When an O atom (bonded to 2 Hf at 2.01 to 2.11 Å and 1 Ga at 2.09 Å; 0.4 Å into the amorphous InGaZnO4 from the interface) in a stack of amorphous HfO2 on amorphous InGaZnO4 is calculated with r2SCAN ΔSCF on HSE06 geometries (remark: atoms' shifts narrowly missed their lab check; one small model of the interface), the core-level O 1s binding-energy shift (relative to the mean line inside the amorphous InGaZnO4) is -0.62 eV.

When the isolated neutral Ba–Hf diatomic system (lowest electronic state found, head-on collision, vs. center-of-mass energy) is calculated with scalar-relativistic LDA (remark: not checked against measurements), the distance of closest approach (at 1000 eV) is 0.748 Å and the distance of closest approach (at 3000 eV) is 0.553 Å.

When the etch step *AsH2 + *AsH → *As + AsH3(g) (AsH3 forming from AsH2 and a neighbouring AsH; once the site has reacted with 3 HF) on adsorbate-free In0.5Ga0.5As(110) (A = 1.46 nm² per surface cell) is calculated with r2SCAN+rVV10 (remark: the alloy is an ordered stand-in; the initial surface may have a lower form; the saddle covers only a later part of the step), the zero-point correction to the activation barrier is -0.09 eV.

We ran scalar-relativistic r2SCAN on the isolated neutral Rh–W diatomic system (lowest electronic state identified) and found that its highest occupied orbital energy (0.4 Å apart) is -3.86 eV, its highest occupied orbital energy (0.45 Å apart) is -4.07 eV, its highest occupied orbital energy (0.5 Å apart) is -3.81 eV, its highest occupied orbital energy (0.6 Å apart) is -2.98 eV, its highest occupied orbital energy (0.7 Å apart) is -4.44 eV and its highest occupied orbital energy (0.8 Å apart) is -4.09 eV.

When the reaction [C2H5O]* + HfCl4 → Cl* + [C2H5O]HfCl3 at a full inhibitor layer of ethanol (bound by EtOH + OH* → C2H5O* + H2O; 5.9 per nm²), less one molecule per cell, on amorphous HfO2 surface with an OH density of 6.7 nm⁻² (slab cell with a surface area of 1.19 nm²) is calculated with optB88-vdW//r2SCAN+rVV10 (remark: not checked against measurements; from a constrained structure, not a true saddle; one patch of a glass that a learned potential made; the top may be a constrained point on the way into the layer), the transition-state energy (relative to the separated reactants) is -0.61 eV.

We ran HSE06 on Gd-doped m-Hf0.25Zr0.75O2 (P21/c), 12.5 cat% Gd, with 3.12% compensating O vacancies (no applied stress, one SQS realization with cell contents Zr21Hf7Gd4O62) (remark: not checked against measurements) and found that its mean optical permittivity is 4.34.

When the Al3Sc(111)/Ru(0001) coincidence interface containing interstitial boron (one solute per 0.87 nm² of interface, lattice-matched at 3:13 surface cells with a 16.1° twist, mismatch strain of 2.7% and 2.7% taken up by Ru) is calculated with RPBE (remark: the same calculation in r2SCAN missed its lab check; an idealized interface, with no sites tried inside the Ru; the conductor would break within itself first), the Rice-Wang change in the work of separation per solute atom (negative if embrittling) (solute on the Ru fracture surface) is -0.42 eV.

When gaseous Ir(SiH3)(CO)⁻ (anion of: carbonyl(silyl)iridium) is calculated with ωB97M-V//ωB97X-D3(BJ), the ground-state spin multiplicity is 2.

We ran r2SCAN+rVV10 on initially bare Ir(111), after adsorbing 1.3 I per nm² (0.76 nm² cell) (remark: from a provisional projection) and found that its mean I-Ir ICOHP (added I bonded to 3 Ir, in an fcc hollow) is -1.90 eV and its mean I-Ir bond order ICOBI (added I bonded to 3 Ir, in an fcc hollow) is 0.33.

We ran PBEsol ΔSCF on HSE06 geometries on an O atom (bonded to 3 Al at 1.68 to 1.98 Å; 2.6 Å from the defect's centre; 2.9 Å into the amorphous Al2O3 from the interface at the Ga face (0001) of GaN) at an O vacancy (charge +2; 4.8 Å into the amorphous Al2O3 from the interface at the Ga face (0001) of GaN) in a stack of Al2O3 on GaN(0001) (remark: atoms' shifts narrowly missed their lab check; one small model of the interface; the glass has partly ordered; includes a wider rearrangement of the stack; not converged with the cell's size) and found that its core-level O 1s binding-energy shift (relative to the mean line inside the amorphous Al2O3 without the defect) is 0.59 eV and its initial-state part of the O 1s shift (relative to the mean line inside the amorphous Al2O3 without the defect) is 0.67 eV.

We ran r2SCAN+rVV10 on the reaction Si-H + HF → Si-F + H2 of one molecule with one Si-H bond in a-SiCN:H (39 at.% H, Si36N22C28H54) (cleavage of one 1.49 Å bond chosen for a low-lying transition state, between an attacked Si bonded to 1 H, 2 N and 1 C and a leaving H bonded to 1 Si) (remark: the glass is a bond-switching model) and found that its zero-point correction to the energy of the molecule beside the bond before it reacts (relative to the free gas and the empty glass) is 0.05 eV and its zero-point correction to the reaction energy (from the free gas and the empty glass, with the by-product removed to the gas) is -0.14 eV.

We ran CCSD(T)//ωB97X-D3(BJ) on the gas-phase electron-impact dissociative ionization e + CoF(CO) → Co(CO)⁺ + F + 2e (remark: not checked against measurements) and found that its thermochemical threshold energy at 0 K is 12.51 eV.

When the reactant complex of the gas-phase abstraction Cu(acac)2 + OH → Cu(CH3C(O)CHC(CH2)O)(acac) + H2O (triplet; acac: acetylacetonate) is calculated with PW6B95-D3(BJ)//ωB97X-D3(BJ) (remark: not checked against measurements), the enthalpy at 298 K relative to the separated reactants is -56.0 kJ/mol.

We ran ωB97M-V//PBE0-D3(BJ) on the gas-phase reaction RuHBr2 → RuBr + HBr (remark: not checked against measurements; the saddle lies below the separated products) and found that its activation enthalpy at 298 K (one step) is 115.0 kJ/mol, its Gibbs energy of activation at 298 K and 1 bar (one step) is 112 kJ/mol, its Gibbs energy of activation at 500 K and 1 bar (one step) is 111 kJ/mol and its Gibbs energy of activation at 700 K and 1 bar (one step) is 111 kJ/mol.

We ran RPBE on r2SCAN geometries on Al migration by the vacancy mechanism in IrO2 in P42/mnm (on Ir's site, paired with a vacancy of Ir) (remark: the same calculation in r2SCAN missed its lab check) and found that its activation energy of diffusion at a fixed vacancy concentration is 4.12 eV.

We ran transition-state theory on optB88-vdW//r2SCAN+rVV10 on tetrakis(dimethylamido)hafnium adsorbed on amorphous InGaZnO4 surface with an OH density of 6.9 nm⁻² (slab cell with a surface area of 1.16 nm²) (remark: not checked against measurements; a lower, reacted state exists; one patch of a glass that a learned potential made; the slab has a lower form) and found that its Arrhenius activation energy of molecular desorption (250 °C) is 2.73 eV, its log10 of the rate constant of molecular desorption in s⁻¹ (150 °C) is -9.6, its log10 of the rate constant of molecular desorption in s⁻¹ (250 °C) is -3.3, its log10 of the rate constant of molecular desorption in s⁻¹ (350 °C) is 0.9 and its log10 of the rate constant of molecular desorption in s⁻¹ (450 °C) is 3.9.

When Si(OEt)4 adsorbed on bare Si(100), with buckled dimers (p(2×2)) (coverage 0.85 per nm², intact) is calculated with r2SCAN+rVV10 (remark: at best metastable, as a reacted form is lower in r2SCAN+rVV10), the net Bader charge on the adsorbate is -0.14 e and the vacuum level shift on adsorption is -1.16 eV.

We ran LAK on r2SCAN geometries on an O atom (bonded to 3 In; 3.03 Å from the defect) at interstitial H (charge +1; as a hydroxyl; nearest metals Ga at 2.4 Å, In at 2.7 Å, In at 2.7 Å, Ga at 2.9 Å and Ga at 3.1 Å) in non-crystalline In–Ga–Zn oxide with [In]:[Ga]:[Zn] = 4:1:1 (remark: such values missed their lab check; a learned potential made the glass) and found that its quadrupole coupling C_Q of ¹⁷O is 4.36 MHz.

We ran r2SCAN+rVV10 on the reaction CH3* + H* → CH2* + H2(g) (elimination from an adsorbed fragment; the group's H leaves with the other site's H, and its C atom bonds to that site) at two neighbouring top atoms (Si-CH3 and Si-H) on 4H-SiC(0001) with all other surface sites terminated by H (lateral cell size 0.98 nm²) (remark: its k-points omit Γ, so the gap may be too wide) and found that its highest occupied level of the slab (before the step, relative to vacuum) is -5.99 eV, its lowest unoccupied level of the slab (before the step, relative to vacuum) is -2.84 eV and its highest occupied level of the slab (after the step, with any gaseous product gone, relative to vacuum) is -5.93 eV.

We ran TASK on a vacant O site with 2 of the surrounding O atoms replaced by 2 N near the SiO2/InGaZnO4 interface (both amorphous, model 2) (depth in a-InGaZnO4 = 0.5 Å, relative to interface 1) (remark: one site in one model; shallow levels aren't counted) and found that its stable charge with the Fermi level at the VBM of amorphous InGaZnO4 is 1 e and its stable charge with the Fermi level at the CBM of amorphous InGaZnO4 is 0.00 e.

When the reaction ZnCl2(N2H4)2* + 2 H* (on O) → Zn vacancy holding 2 H + ZnCl2(N2H4)2(g) at a top Zn atom (originally bonded to 3 O) on bare wurtzite ZnO(10-10) (1.34 nm² cell) is calculated with ωB97M-V//r2SCAN+rVV10 (remark: not checked against measurements; a state may be metastable; the last uptake includes an O atom's return to its site), the desorption energy of the etch product is 3.61 eV.

We ran ωB97X-D3(BJ) on gaseous OsS (name: osmium monosulfide) and found that its zero-point energy is 0.035 eV and its harmonic wavenumber is 570 cm-1.

We ran r2SCAN (VASP) on Sb on Au's site at the coherent twin boundary on (111) in Au in Fm-3m (remark: this method missed its lab check) and found that its change in the fault energy per 1% of sites (estimated for a dilute random solution) is -1.7 mJ/m².

We ran r2SCAN+rVV10 on a gain peak (mostly the C-H stretch of CH2 bonded to C and N) in the infrared difference spectrum (after less before, reacting groups only, field normal to the surface, 20 cm-1 line width) of the step Hf(NEtMe)4 → Hf(NEtMe)3* + NEtMe* on β-Si3N4(0001) with no adsorbed species (A_cell = 1.5 nm²) (remark: not checked against measurements; the product may have lower forms) and found that its infrared intensity gained (per cell, as that of one line of the same height) is 41 km/mol.

When dissolved Si in Rh in Fm-3m is calculated with optB86b-vdW on r2SCAN geometries (remark: the same calculation in r2SCAN missed its lab check on differences between solutes), the equilibrium activation energy of diffusion by vacancies, from its most stable site is 3.08 eV.

When the reaction Ni(iPr-amd)2* → Ni(CH3CH(CH3)NC(CH3)NC(CH3)CH3)(iPr-amd)* + H* on Al/Ni-terminated NiAl(110) precovered with 12.2 Al per nm² (1.64 nm² cell, iPr-amd: N,N'-diisopropylacetamidinate) is calculated with rev-vdW-DF2 (remark: the surface itself rearranges), the C-H distance in the transition state (breaking bond) is 1.59 Å, the magnitude of the transition state's imaginary frequency (rigid slab) is 300 cm-1 and the net Bader charge on the adsorbate in the transition state is -2.39 e.

We ran r2SCAN+rVV10 on the reaction [C4H7O2]* + Hf(NMe2)4 → NMe2* + [C4H7O2]Hf(NMe2)3 (Hf(NMe2)4 = tetrakis(dimethylamido)hafnium) at a full inhibitor layer of butanoic acid (bound by nPrCOOH + OH* → C4H7O2* + H2O; 3.4 per nm²), less one molecule per cell, on amorphous SiO2 surface with an OH density of 4.1 nm⁻² (slab cell with a surface area of 1.45 nm²) (remark: not checked against measurements; one patch of a glass that a learned potential made; the slab has a lower form) and found that its reaction energy (from the separated reactants to the separated products) is -0.46 eV.

When cyclohexene adsorbed on hydroxylated α-Al2O3(0001), with 15.3 bridging OH per nm² (adsorbed without dissociation, 0.73/nm²) is calculated with rev-vdW-DF2//r2SCAN+rVV10 (remark: not checked against measurements), the adsorption energy (negative if bound) is -0.51 eV.

We ran scalar-relativistic r2SCAN on the isolated neutral Ga–Lu diatomic system (lowest electronic state found, positive when Lu carries the partial positive charge) and found that its dipole moment (1.4 Å apart) is 6.37 D, its dipole moment (1.5 Å apart) is 2.74 D, its dipole moment (1.6 Å apart) is 2.67 D, its dipole moment (1.8 Å apart) is 2.72 D, its dipole moment (2 Å apart) is 0.92 D and its dipole moment (2.2 Å apart) is 1.46 D.

We ran PBEsol ΔSCF on r2SCAN+rVV10 geometries on a C atom (in C5H7O2; bonded to O and 2 C; one of 2 alike) of reacted acetylacetone (enol) (split into C5H7O2 (on Mg) and H (on O)) on bare MgO(100) (coverage 0.71 per nm²) (remark: not checked against measurements; other products may be lower; less sure, as electrons probably drifted into a level that the hole pulls down) and found that its core-level C 1s binding-energy shift (relative to C bonded to O and 2 C in gaseous Hacac, 1.31, 1.38 and 1.49 Å from its heavy neighbours) is -1.74 eV.

When the reaction La-O + H2O → La-OH + H-O of one molecule with one La-O bond in LaAlO3 with an amorphous structure (one representative site: d(La–O) = 2.67 Å, attacked La neighbors 7 O, leaving O neighbors 1 Al + 3 La, ∠La–O–X = 100°, 102°, 103° from this bond) is calculated with rev-vdW-DF2 on r2SCAN+rVV10 geometries (remark: the same calculation in r2SCAN+rVV10 missed its lab check on reaction energies; a learned potential made the glass; other bonds change too; the search is unsure in glasses with a metal; the molecule falls apart with no barrier; includes a lasting rearrangement of the glass), the reaction energy (from the free gas and the empty glass, negative if favourable) is -0.23 eV.

When the S_N defect in GaN ([defect] = 1×10²⁰ cm⁻³, q = +1, ignoring scattering from mobile carriers) is calculated with HSE06 (partly with r2SCAN force constants) + T-matrix and Boltzmann transport (remark: the same calculation in r2SCAN missed its lab check on dopants that give free carriers; the defect's scattering is probably a little low), the mean phonon-defect scattering rate from the force-constant change alone (1 THz) is 0.016 ns⁻¹, the mean phonon-defect scattering rate from the force-constant change alone (1.5 THz) is 0.092 ns⁻¹, the mean phonon-defect scattering rate from the force-constant change alone (2 THz) is 0.37 ns⁻¹, the mean phonon-defect scattering rate from the force-constant change alone (3 THz) is 4.1 ns⁻¹, the mean phonon-defect scattering rate from the force-constant change alone (4 THz) is 58 ns⁻¹ and the mean phonon-defect scattering rate from the force-constant change alone (6 THz) is 40 ns⁻¹.